HSE06 hybrid DFT predicts that Al6As5Sb [C222] (pressure: 2 GPa) has a calculated minimum direct band gap of 1.820 eV.
r2SCAN meta-GGA gives TiCrSn2O8 [Immm] (remark: without LO-TO splitting) an ω_max(Γ) of 796 1/cm.
HSE06 hybrid DFT predicts that LaTaO4 [I4_1/a] has a calculated electronic band gap of 6.37 eV.
DFT (PBEsol) predicts that MgTe [Fm-3m] (+4.5% biaxial strain parallel to (111)) has an E(ε) − E(0) of 29.72 meV per atom and a direction-averaged in-plane stress σ_ip (positive for tension) of 3.825 GPa.
MACE-MPA-0 (machine-learned potential) predicts that Hf6N2O [P-31m] (pressure: 5 GPa) (remark: without LO-TO splitting) has an ω_max(Γ) of 495 1/cm.
DFT (PBEsol) predicts that Zn3PBrI2 [Pm] has a m_e* of 0.20 m₀.
AM05 gives RePt8 [I4/mmm] (remark: doubtful: it includes the strain energy of another functional's geometry) an enthalpy of formation of -0.05 eV atom⁻¹.
DFT (PBEsol) gives ordered Ba0.75Ca0.25ZnGe [C2/m] a calculated electronic band gap of 0.00 eV.
rVV10 predicts that PCl3 [P-1] has a Hill shear modulus of 3.01 GPa, a polycrystalline Young's modulus (Hill) of 8.00 GPa and a Poisson's ratio (Hill) of 0.331.
WC gives Cu2Rh3Al5 [P4/mmm] an electronic DOS in a window of about ±0.2 eV centered on the Fermi energy of 0.278 states/eV per atom.
HSE06 hybrid DFT predicts that RbAsS2 [Cc] has a calculated electronic band gap of 2.82 eV.
M05 gives NaInO2 [I-42d] a calculated electronic band gap of 3.90 eV. Measurements on NaInO2 (layered structure) find a band gap of 3.9 eV.
HISS predicts that Ba2CdIn2O6 [C2/m] has a m_e* of 0.41 m₀.
r²SCAN-L predicts that Ag2CuAl9 [P-3m1] (remark: doubtful) has an electronic DOS in a window of about ±0.4 eV centered on the Fermi energy of 0.313 states/eV per atom.
HSE06 hybrid DFT gives ordered Ga1.5Al0.5NAs [R3m] an electronic DOS in a window of about ±0.2 eV centered on the Fermi energy of 0.084 states/eV per atom.
r²SCAN+D3(BJ) predicts that ordered K0.5Na0.5ZrO3 [Cm] (remark: doubtful) has a hole eff. mass (directional harmonic avg.) of 6.104 m₀.
MS-PBEl gives GaAlSe3 [R3c] a m_e* of 0.07 m₀.
DFT-LDA gives RbYSnBr6 [P312] (remark: doubtful) a hole eff. mass (directional harmonic avg.) of 4.077 m₀.
HSE06 hybrid DFT gives KAgO2 [C2/c] a calculated electronic band gap of 2.96 eV.
LC-ωPBE predicts that KLaTi2O6 [Imm2] has a lowest zone-centre optic mode frequency (negative when imaginary) of -140.0 1/cm.
SOGGA predicts that Sc3Zr [Pm-3m] has an average volume per atom of 22.9 A^3/atom.
r2SCAN meta-GGA predicts that Si3Sb4 [P6_3/m] has a calculated density of 4.189 g/cm^3, an average nearest-neighbor distance ⟨d_NN⟩ of 2.622 Å, an a-axis length of 10.99 Å, a cell length c of 4.331 Å and a mean distance between the antimony site and the 3 closest atoms of 2.637 Å.
PET-MAD-S 1.6 (machine-learned potential) predicts that ordered Hf0.25Zr0.25Ti0.5N [Pmmm] (remark: without LO-TO splitting) has an ω_max(Γ) of 587 1/cm.
rSCAN gives ScTe [P-6m2] a basal-plane resistivity scaling figure of merit (ρ_0λ) of 11.79 10⁻¹⁶ Ω m² and a c-axis resistivity–mean free path product of 13.80 10⁻¹⁶ Ω m².